First-principles data

DD-PBE0 run on O interstitial in low-density amorphous InGaZnO₄ (5.24 g/cm³), site where it relaxes to a peroxide ion in the 0 charge state, with one O coordinated to In at 2.14 and 2.15 Å and the other to Zn at 2.04 Å and In at 2.28 Å (remark: a learned potential made the glass; not checked against measurements, and a related check on crystals missed; a single hole may be bound too weakly; one site in one model) finished: (-1/0) charge transition level below the CBM = 1.22 eV, (-1/0) charge transition level above the VBM = 2.51 eV